Computed values

formula & space group & system & theory & remark & E_f [eV] \\
\hline
Cu6TaVTe8 & P-4m2 & neutral Te vacancy (next to 3 Cu and 1 V), 32-atom cell, from the pure elements & HSE06 & doubtful: it includes the strain energy of another functional's geometry & 2.87 \\
YAu2Si2 & I4/mmm & neutral Y vacancy, 25-atom cell, from the pure elements & PET-OMat-S (machine-learned potential) & - & 3.38 \\
FeMn3Hf2 & R-3m, no. 166 & neutral antisite manganese on the iron sublattice, 24-atom supercell, referenced to the pure elements & MACE-MPA-0 (machine-learned potential) & - & 0.07 \\
Pt5Cu3 & P1 & neutral Pt vacancy (site 4 of 5), 24-atom cell, Cu-rich & PBEsol & - & 1.36 \\
La8As5P & I-4, no. 82 & neutral arsenic vacancy defect (site 2 of 2), 28-atom supercell, referenced to the pure elements & vdW-DF3-opt1 & doubtful: it includes the strain energy of another functional's geometry & 4.06 \\
Co3Mo & I4/mmm, no. 139 & neutral molybdenum vacancy defect, supercell size: 32 atoms, chemical potential limit: Mo-rich & PBEsol & - & 3.14 \\
AlCu4Sc & F-43m, no. 216 & neutral antisite scandium on the copper sublattice, 24-atom supercell, referenced to the pure elements & r2SCAN & - & 1.65 \\
Al2La2Ge & Cmcm, no. 63 & neutral aluminum vacancy defect (next to 1 Al and 2 Ge), 30-atom supercell, referenced to the pure elements & r2SCAN & - & 1.58 \\
Al2Mg3Se6 & R3, no. 146 & neutral selenium vacancy defect (site 1 of 4), 33-atom supercell, referenced to the pure elements & PBEsol & - & 3.46 \\
TiMo2Al8 & Cm & neutral Mo vacancy (next to 11 Al and 1 Ti), 33-atom cell, from the pure elements & HSE06 & doubtful: it includes the strain energy of another functional's geometry & 2.17 \\
SnPb3SSe3 & Amm2, no. 38 & neutral antisite tin on the sulfur sublattice, 32-atom supercell, referenced to the pure elements & SCAN+rVV10 & doubtful: it includes the strain energy of another functional's geometry & 2.34 \\
RhTe6Cl3 & R-3c, no. 167 & neutral interstitial chlorine, 40-atom supercell, referenced to the pure elements & r²SCAN+rVV10 & - & 0.04 \\
Al4InP4As & R3m, no. 160 & neutral indium vacancy defect, 40-atom supercell, referenced to the pure elements & PBEsol & doubtful & 3.74 \\
Sn2Ni8Sb & Immm, no. 71 & neutral nickel vacancy defect (10-fold site), 33-atom supercell, referenced to the pure elements & LDA & doubtful: it includes the strain energy of another functional's geometry & 0.71 \\
BiAgBaS3 & P21/m, no. 11 & neutral antisite barium on the bismuth sublattice, 24-atom supercell, referenced to the pure elements & r2SCAN & - & -2.84 \\
Ru8GeSi7 & P4/mmm & neutral Si vacancy (site 4 of 5), 32-atom cell, from the pure elements & MS-B86bl & doubtful: it includes the strain energy of another functional's geometry & 1.79 \\